First-principles data

1. BN (space group P-6m2), +4.5% biaxial strain in (0001), no Poisson relaxation: rev-vdW-DF2 min. optical phonon freq. at Γ (imag. as negative) 57.15 cm^-1
2. RbCs5I6 (space group P2/m): DFT (PBE) min. optical phonon freq. at Γ (imag. as negative) 22.18 cm^-1
3. ordered CdSe0.5Te0.5 (space group R3m), -2% biaxial strain parallel to (0001): bond-order (force field) min. optical phonon freq. at Γ (imag. as negative) 54.85 cm^-1
4. La2O3 (space group P6/mmm), started as P321: DFT (PBEsol) min. optical phonon freq. at Γ (imag. as negative) 73.88 cm^-1, average high-frequency dielectric constant 3.723; vs expt.: La2O3 (P-3m1): electronic permittivity 4 (refractive index squared)
5. MoS2, isolated sheet, biaxially strained in plane by +1.2%: REBO (force field) min. optical phonon freq. at Γ (imag. as negative) 281.8 cm^-1
6. ZnGeTi2O6 (space group R3): DFT (r2SCAN) min. optical phonon freq. at Γ (imag. as negative) 66.45 cm^-1
7. Sr2CsAsCl2 (space group P-6m2): DFT (PBEsol) min. optical phonon freq. at Γ (imag. as negative) 34.02 cm^-1
8. CuS (space group P42/mmc): PBE+D4 min. optical phonon freq. at Γ (imag. as negative) 117.9 cm^-1
9. ordered W0.5Mo0.5S2 (space group Pm), +1% biaxial strain in (001), no Poisson relaxation: PBE+D3(BJ) min. optical phonon freq. at Γ (imag. as negative) 145.5 cm^-1, average high-frequency dielectric constant 12.46, n_avg (long-wavelength limit, mean over directions) 3.530
10. NbYO4 (space group P2/c), +2% biaxial strain in (010), no Poisson relaxation: DFT (PBEsol) min. optical phonon freq. at Γ (imag. as negative) 133.1 cm^-1, average high-frequency dielectric constant 4.947, n_avg (long-wavelength limit, mean over directions) 2.224
11. MoSe2, isolated sheet, biaxially strained in plane by -1%: Stillinger-Weber (force field) min. optical phonon freq. at Γ (imag. as negative) 166.8 cm^-1
12. Sc2GaInN4 (space group P-42m): DFT (PBE) min. optical phonon freq. at Γ (imag. as negative) 136.6 cm^-1
13. Na2MgSn (space group P63/mmc), +3% biaxial strain in the (0001) plane, other dimensions held: DFT (PBEsol) min. optical phonon freq. at Γ (imag. as negative) 45.93 cm^-1
14. ordered ZnSe0.5Te0.5 (space group P3m1), at p = 6 GPa: DFT (PBEsol) min. optical phonon freq. at Γ (imag. as negative) 35.70 cm^-1
15. WMoSe4 (space group Pmmn), -3% uniaxial strain along [001]: PBE+D3(BJ) min. optical phonon freq. at Γ (imag. as negative) 27.85 cm^-1
16. TiSiO4 (space group F-43m), shear strain of +2.4% between the [110] and [001] directions: rigid-ion Morse (force field) min. optical phonon freq. at Γ (imag. as negative) 60.98 cm^-1
17. Se (space group P3121), shear strain of +3.6% between the [0001] and [11-20] directions: PBE+D3(BJ) min. optical phonon freq. at Γ (imag. as negative) 124.4 cm^-1
18. ZnMgSSe (space group P3m1): DFT (PBEsol) min. optical phonon freq. at Γ (imag. as negative) 39.93 cm^-1
19. AlTiLa2Se6 (space group P4/mmm): MACE-MPA-0 (machine-learned potential) min. optical phonon freq. at Γ (imag. as negative) -61.37 cm^-1
20. ordered Sn0.5Si0.5C (space group P63mc), -1.6% biaxial strain parallel to (0001): DFT (PBE) min. optical phonon freq. at Γ (imag. as negative) 81.61 cm^-1
21. CoI2, isolated sheet: DFT (PBEsol) min. optical phonon freq. at Γ (imag. as negative) 74.48 cm^-1
22. Fe2Ti4O (space group C2/m): DFT (PBE) (remark: doubtful) min. optical phonon freq. at Γ (imag. as negative) 158.6 cm^-1
23. CsCl-type AlNi, -0.75% biaxial strain parallel to (001): MACE-MPA-0 (machine-learned potential) min. optical phonon freq. at Γ (imag. as negative) 277.2 cm^-1
24. CuCoMn2Sb2 (space group P-4m2): MACE-MPA-0 (machine-learned potential) min. optical phonon freq. at Γ (imag. as negative) 93.91 cm^-1
25. pyrite-type GeO2: DFT (PBE) min. optical phonon freq. at Γ (imag. as negative) 172.0 cm^-1
26. Sb2S3 (space group R-3m), +0.75% biaxial strain parallel to (0001): DFT (LDA) min. optical phonon freq. at Γ (imag. as negative) 63.59 cm^-1
27. In4Au (space group C2/m): PET-OMat-S (machine-learned potential) min. optical phonon freq. at Γ (imag. as negative) 28.48 cm^-1
28. TaTiN2 (space group P-6m2): MACE-MPA-0 (machine-learned potential) min. optical phonon freq. at Γ (imag. as negative) 184.0 cm^-1
29. RuSi2 (space group Fm-3m), using the CoSi2 cell parameters: DFT (PBE) min. optical phonon freq. at Γ (imag. as negative) 372.6 cm^-1
30. NbZrO4 (space group P-4m2): MACE-MPA-0 (machine-learned potential) min. optical phonon freq. at Γ (imag. as negative) 39.52 cm^-1
31. alpha-GeTe (space group R3m): DFT (PBEsol) min. optical phonon freq. at Γ (imag. as negative) 77.69 cm^-1
32. IrScSi3 (space group I4mm): DFT (PBEsol) min. optical phonon freq. at Γ (imag. as negative) 95.71 cm^-1